HSE06 hybrid DFT run on RbKBiAs (P2₁2₁2₁, orthorhombic) finished: calculated Eg = 0.98 eV
r²SCAN+rVV10 run on rhombohedral LaCuO₃ finished: calculated Eg = 0.44 eV
HSE06 hybrid DFT run on CuBe2AlSe4 (I-4) finished: calculated Eg = 3.01 eV
r2SCAN meta-GGA run on RaSrLuTaO₆ (R3, rhombohedral) finished: calculated Eg = 4.09 eV